First-principles data

Within r²SCAN, P impurity at the Sigma 11 (113) symmetric tilt boundary about [1-10] in fcc Ag (substituted for Ag where the boundary is most open, one solute atom per 0.70 nm² of grain boundary) (remark: this method missed its lab check) is found to have a segregation energy from a substitutional site in bulk Ag (negative if bound) of 0.12 eV.